According to PET-MAD-S 1.6 (machine-learned potential), TaVS5 (I4mm) has a mean atomic volume of 31.6 A^3/atom.

According to HSEsol, a free-standing 2D crystal of CaCdCl4 (in the unit cell of CaZnCl4) has a calculated band gap of 5.67 eV.

According to DFT (LDA), MgGaScO4 (Imma) has a calculated smallest direct gap of 3.293 eV.

According to PET-OMat-S (machine-learned potential), NaLiI6O16 (P-4) (+0.8% biaxial strain in the (100) plane) (remark: doubtful: the cells may differ in a second way, such as a distortion that only some of them made, so their differences needn't come from the stated change) has an elastic strain energy of -1.116 meV per atom and a mean in-plane normal stress in the tension-positive convention of 0.042 GPa.

At the DFT (PBE) level, YNb (Cm) shows a shortest Nb–X distance (X in the first shell) of 2.594 angstrom and a longest Nb–X distance (X = first-shell neighbor) of 3.365 angstrom.

According to GFN1-xTB (tight binding), ordered GaAs0.875P0.125 (P3m1) (-1.6% biaxial strain parallel to (0001)) has a minimum optical phonon frequency ω_min at the Γ point (imaginary modes negative) of 25.23 cm⁻¹.

According to SevenNet-0 (machine-learned potential), InGaScAlO6 (Cm) has a ΔHf of -2.42 eV atom⁻¹.

According to PBE+D3(BJ), BiSb3Se3Te3 (R3m) (+1.6% biaxial strain parallel to (001)) has an elastic strain energy of 3.508 meV per atom and a mean in-plane normal stress in the tension-positive convention of 1.186 GPa.

According to PET-OMAD-S+D3(BJ) (machine-learned potential), Hf3SSe5 (P3m1) has an elastic stiffness c44 of 24.11 GPa and a Hill-averaged Poisson ratio of 0.204.

According to DFT (PBEsol), ordered Ba0.5Ca0.5SnO3 (P4/mmm) has a ΔHf of -2.20 eV atom⁻¹.

At the DFT (PBEsol) level, LaMn3Si2 (P6/mmm) (no spin) shows an a of 5.197 angstrom, a unit-cell edge length c of 3.731 angstrom, a ρ_calc of 6.848 g/cc and an average nearest-neighbor distance of 2.495 angstrom.

At the DFT (PBEsol) level, Mg4SeTe3 (P-4m2) shows a ΔHf of -0.91 eV atom⁻¹.